Computed values

Within PBEsol, RbAgHgSe2 (010) (C2/m) (6.6 Å thick) is found to have a surface energy of 0.24 J/m^2. YNi2SiP (100) (I4mm) (3.9 Å thick) was studied in MACE-MPA-0 (machine-learned potential), where its surface energy equals 1.52 J/m^2. Within r2SCAN, LaHfNbN3 (100) (P2_1/m) (5.6 Å thick) is found to have a surface energy of 1.96 J/m^2. A (010) slab of strontium zirconium selenide (SrZrSe3) (Pnma) (5.9 Å thick) was studied in r2SCAN+D3(BJ) (remark: doubtful: it includes the strain energy of another functional's geometry), where its surface energy equals 0.89 J/m^2. The (010) surface of Sn2Si3C4Ge (Imm2) (6.9 Å film) was studied in LDA (remark: doubtful: it includes the strain energy of another functional's geometry), where its surface energy equals 1.44 J/m^2. Within LDA, MnAl6Si2 (10-10) (P-62m) (17.7 Å thick) (remark: doubtful: it includes the strain energy of another functional's geometry) is found to have a surface energy of 1.11 J/m^2. Within PET-OMAD-S (machine-learned potential), the (010) surface of InAl3AsSb3 (Cm) (4.3 Å film) is found to have a surface energy of 0.50 J/m^2. TaW3 (010) (Immm) (6.7 Å thick) was studied in rMS-RPBEl (remark: doubtful: it includes the strain energy of another functional's geometry), where its surface energy equals 3.42 J/m^2. Yb3Co (100) (Pnma) (10.7 Å thick) was studied in r2SCAN (remark: doubtful), where its surface energy equals 1.06 J/m^2. The (100) surface of UFe2Si2 (I4/mmm) (3.9 Å film) was studied in SevenNet-0 (machine-learned potential), where its surface energy equals 1.88 J/m^2. Within HSE12, Hg2SeTe (100) (Pmn2_1) (4.5 Å thick) (remark: doubtful: it includes the strain energy of another functional's geometry) is found to have a surface energy of 0.09 J/m^2. Ru2CoCuAl4 (110) (P4mm) (4.2 Å thick) was studied in PET-OMat-S (machine-learned potential), where its surface energy equals 1.90 J/m^2. ScInCrF6 (100) (C2) (8.7 Å thick) was studied in PBEsol, where its surface energy equals 0.30 J/m^2. The (10-10) surface of MnPtF6 (R-3) (7.6 Å film) was studied in r2SCAN+rVV10 (remark: not the ground state; doubtful: it includes the strain energy of another functional's geometry), where its surface energy equals 0.84 J/m^2. Within HSE06, the (11-20) surface of ScAu2AgGa2 (P-3m1) (4.4 Å film) (remark: doubtful: it includes the strain energy of another functional's geometry) is found to have a surface energy of 1.00 J/m^2. CsRbPdSe2 (100) (Imm2) (7.6 Å thick) was studied in HSE06 (remark: doubtful: it includes the strain energy of another functional's geometry), where its surface energy equals 0.52 J/m^2. Within r2SCAN, In4GeS3 (100) (Pmmn) (5.5 Å thick) is found to have a surface energy of 0.26 J/m^2. MgHgTe2 (100) (Pmn2_1) (4.6 Å thick) was studied in WC (remark: doubtful: it includes the strain energy of another functional's geometry), where its surface energy equals 0.30 J/m^2. The (110) surface of TaNbMo2 (P4/mmm) (6.8 Å film) was studied in PBEsol, where its surface energy equals 3.04 J/m^2. The (100) surface of Ta2NbMo8 (C2/m) (7.8 Å film) was studied in PBEsol, where its surface energy equals 3.51 J/m^2. Within r2SCAN+SOC, LaZnAsN (11-20) (R3m) (4.0 Å thick) (remark: doubtful: it includes the strain energy of another functional's geometry) is found to have a surface energy of 0.78 J/m^2. Ti3MoC3 (001) (Cmcm) (10.7 Å thick) was studied in r2SCAN, where its surface energy equals 1.83 J/m^2. Au6Sn2Bi (001) (C2/c) (7.0 Å thick) was studied in HSE06 (remark: doubtful: it includes the strain energy of another functional's geometry), where its surface energy equals 0.41 J/m^2. Mg4NiCu (101) (P4/mcc) (8.0 Å thick) was studied in HSE06 (remark: doubtful: it includes the strain energy of another functional's geometry), where its surface energy equals 1.04 J/m^2. Within PBEsol, YPdGa2 (010) (Cmcm) (15.0 Å thick) is found to have a surface energy of 1.29 J/m^2. Within HSE06, RbKAg2Te2 (11-20) (P-3m1) (7.1 Å thick) is found to have a surface energy of 0.30 J/m^2. Within HSE06, the (010) surface of FePtCu (Imm2) (9.1 Å film) (remark: doubtful: it includes the strain energy of another functional's geometry) is found to have a surface energy of 1.83 J/m^2. Cu2SiSe4 (101) (I-42m) (4.7 Å thick) was studied in r2SCAN, where its surface energy equals 0.31 J/m^2. Within HSE06, Ba5Mg (110) (P4/mmm) (9.2 Å thick) (remark: doubtful: it includes the strain energy of another functional's geometry) is found to have a surface energy of 0.31 J/m^2. Within PBEsol, MoNi5 (10-10) (P-62m) (11.3 Å thick) is found to have a surface energy of 2.78 J/m^2. ZrTi3N2 (010) (Amm2) (3.5 Å thick) was studied in LDA (remark: doubtful: it includes the strain energy of another functional's geometry), where its surface energy equals 2.49 J/m^2. Within r2SCAN, Ta2Pd (100) (P4/nmm) (8.2 Å thick) is found to have a surface energy of 2.76 J/m^2.